Simulation summary

ωB97M-V//ωB97X-D3(BJ) predicts that gaseous Cu(nacnac)(C2H4) (name: (N,N'-dimethyl-2,4-pentanediiminato)(ethylene)copper) (remark: not checked against measurements; the ion is at best metastable) has an adiabatic electron affinity (the anion is rearranged) of -0.65 eV and an anion vertical detachment energy (the anion is rearranged) of 1.53 eV.
CCSD(T)//ωB97X-D3(BJ) gives gaseous SnMe3(NSi2H6) (name: (disilylamido)trimethyltin) (remark: not checked against measurements; the ion is at best metastable) an adiabatic electron affinity of -0.03 eV and an anion vertical detachment energy of 1.79 eV.
B2GP-PLYP-D3(BJ)//ωB97X-D3(BJ) predicts that gaseous AuO (name: gold monoxide) (remark: this method's mean absolute error is over its lab check's limit) has an adiabatic electron affinity of 2.57 eV.
CCSD(T)//ωB97X-D3(BJ) predicts that gaseous ZnMe2(SMe2) (name: (dimethyl sulfide)dimethylzinc) (remark: not checked against measurements; the ion is at best metastable; a dipole-bound anion wouldn't show in this basis) has an adiabatic electron affinity (the anion is in loosely held pieces) of 0.06 eV.
ωB97M-V//ωB97X-D3(BJ) gives gaseous HfF3(PMe3) (name: trifluoro(trimethylphosphine)hafnium) (remark: not checked against measurements) an adiabatic electron affinity (the anion is in loosely held pieces) of 0.64 eV.
ωB97M-V//ωB97X-D3(BJ) predicts that gaseous TaO(OtBu)2 (name: bis(tert-butoxo)oxotantalum) (remark: not checked against measurements) has an adiabatic electron affinity of 1.04 eV.
B2GP-PLYP-D3(BJ)//ωB97X-D3(BJ) predicts that gaseous Sn(Me-amd)2 (name: bis(N,N'-dimethylacetamidinato)tin) (remark: not checked against measurements; the ion is at best metastable; a dipole-bound anion wouldn't show in this basis) has an adiabatic electron affinity (the anion is rearranged) of -0.08 eV.
B2GP-PLYP-D3(BJ)//ωB97X-D3(BJ) predicts that gaseous Mn(CF3)(CO)5 (name: pentacarbonyl(trifluoromethyl)manganese) (remark: not checked against measurements) has an adiabatic electron affinity (the anion is in loosely held pieces) of 1.40 eV and an anion vertical detachment energy (the anion is in loosely held pieces) of 3.44 eV.
r²SCAN-D4//ωB97X-D3(BJ) gives gaseous MoCp(CO) (name: carbonyl(cyclopentadienyl)molybdenum) (remark: a ground state's spin is unsure) an adiabatic electron affinity of 0.90 eV.
CCSD(T)//ωB97X-D3(BJ) predicts that gaseous NbO2 (name: niobium dioxide) has an adiabatic electron affinity of 1.84 eV.
ωB97M-V//ωB97X-D3(BJ) gives gaseous WOCl4(NCMe) (name: (acetonitrile)tetrachlorooxotungsten) (remark: not checked against measurements; the ion may have a lower form) an adiabatic electron affinity (the anion is in loosely held pieces) of 3.59 eV.
ωB97M-V//ωB97X-D3(BJ) predicts that gaseous AlMe(iPr-amd) (name: (N,N'-diisopropylacetamidinato)(methyl)aluminium) (remark: not checked against measurements) has an adiabatic electron affinity of 0.48 eV.
ωB97M-V//ωB97X-D3(BJ) gives gaseous B(NH2)(NHtBu) (name: amido(tert-butylamido)boron) (remark: not checked against measurements) an adiabatic electron affinity of 0.15 eV.
B2GP-PLYP-D3(BJ)//ωB97X-D3(BJ) gives gaseous Ta(SH)3 (name: tris(sulfanyl)tantalum) (remark: not checked against measurements; a ground state's spin is unsure; the neutral has a lower form; this method's vertical and adiabatic electronic energies are in an impossible order, so at least one is poor) an adiabatic electron affinity (the anion is rearranged) of 3.37 eV.
r²SCAN-D4//ωB97X-D3(BJ) predicts that gaseous CuO2 (name: copper dioxide) (remark: the double hybrid and the other functionals disagree; a ground state's spin is unsure) has an adiabatic electron affinity of 3.48 eV.
ωB97M-V//ωB97X-D3(BJ) predicts that gaseous TaO(OH)(OtBu)2 (name: bis(tert-butoxo)(hydroxo)oxotantalum) (remark: not checked against measurements; the ion is at best metastable) has an adiabatic electron affinity (the anion is in loosely held pieces) of -0.06 eV and an anion vertical detachment energy (the anion is in loosely held pieces) of 3.44 eV.
CCSD(T)//ωB97X-D3(BJ) gives gaseous SiBr(OMe)3 (name: bromotrimethoxysilane) (remark: not checked against measurements; the ion is at best metastable) an adiabatic electron affinity of -0.52 eV and an anion vertical detachment energy of 1.89 eV.
ωB97M-V//ωB97X-D3(BJ) gives gaseous ZrH(iPr)2 (name: hydridodiisopropylzirconium) (remark: not checked against measurements; a ground state's spin is unsure) an adiabatic electron affinity (the anion is rearranged) of 0.29 eV.
ωB97M-V//ωB97X-D3(BJ) gives gaseous Ti(NMe2)2(O2CH) (name: bis(dimethylamido)(formato)titanium) (remark: not checked against measurements; a ground state's spin is unsure) an adiabatic electron affinity of 0.20 eV.
ωB97M-V//ωB97X-D3(BJ) gives gaseous W(CO)3(py) (name: tricarbonyl(pyridine)tungsten) (remark: not checked against measurements) an adiabatic electron affinity of 1.72 eV.
B2GP-PLYP-D3(BJ)//ωB97X-D3(BJ) gives gaseous MoCl2(NCMe)2 (name: bis(acetonitrile)dichloromolybdenum) (remark: not checked against measurements; the ion may have a lower form) an adiabatic electron affinity (the anion is rearranged) of 2.04 eV.
B2GP-PLYP-D3(BJ)//ωB97X-D3(BJ) gives gaseous Y(OAc)3 (name: tris(acetato)yttrium) (remark: not checked against measurements; the ion is at best metastable) an adiabatic electron affinity of -0.23 eV and an anion vertical detachment energy of 0.59 eV.